{"compound": "Ir growth on Ir(211) by thermal ALD with (EtCp)Ir(chd)–O3–H2 cycles", "system": "doses: 10 Pa for 2 s then 100 Pa for 10 s then 100 Pa for 10 s, with 5 s purges, chd: 1,3-cyclohexadiene", "method": "a mean-field microkinetic model on rev-vdW-DF2 (worse than guessing on published processes)", "remark": "this model missed its lab check; every site acts as a step edge in the model; the precursor already loosens a ligand as it lands; the model has no sink for the precursor's carbon, so any that stays limits growth; no sign that the precursor is stable; the precursor may go on decomposing, so the real window may end far lower; the film may be impure; by-products leave only because the model's crowding weakens their binding; near this end, the outcome rests on a by-product's vapour pressure, which is very unsure; near this end, etching may be this functional's error", "highest temperature of the ALD window (scanned from 50 to 400 °C) [°C]": 375}
{"compound": "thermal ALD of Ru on Ru(10-11) using Ru(Me-amd)2(CO)2 and NH3", "system": "doses: 10 Pa for 2 s then 100 Pa for 10 s, with 5 s purges, Me-amd: N,N'-dimethylacetamidinate", "method": "a mean-field microkinetic model on rev-vdW-DF2 (worse than guessing on published processes)", "remark": "this model missed its lab check; the precursor already loosens a ligand as it lands; the model has no sink for the precursor's carbon, so any that stays limits growth; no sign that the precursor is stable; rests on which adsorbates are assumed to crowd each other; the precursor may go on decomposing, so the real window may end far lower; the film may be impure", "highest temperature of the ALD window (scanned from 50 to 400 °C) [°C]": 400}
{"compound": "thermal ALD of Ni on Ni(111) using Ni(Me-amd)2 followed by O3 and then H2", "system": "doses: 10 Pa for 2 s then 100 Pa for 10 s then 100 Pa for 10 s, with 5 s purges, Me-amd: N,N'-dimethylacetamidinate", "method": "a mean-field microkinetic model on optB88-vdW//rev-vdW-DF2 (worse than guessing on published processes)", "remark": "this model missed its lab check; the model has no sink for the precursor's carbon, so any that stays limits growth; no sign that the precursor is stable", "highest temperature of the ALD window (scanned from 50 to 400 °C) [°C]": 400}
{"compound": "thermal ALD of Pt on Pt(111) using Pt(CH3)2(COD) followed by H2O2", "system": "doses: 10 Pa for 2 s then 100 Pa for 10 s, with 5 s purges, cod: 1,5-cyclooctadiene", "method": "a mean-field microkinetic model on rev-vdW-DF2 (worse than guessing on published processes)", "remark": "this model missed its lab check; the precursor already loosens a ligand as it lands; the model has no sink for the precursor's carbon, so any that stays limits growth; no sign that the precursor is stable; saturation is unsure, as dense layers rebuild the surface; the precursor may go on decomposing, so the real window may end far lower; the film may be impure", "highest temperature of the ALD window (scanned from 50 to 400 °C) [°C]": 400}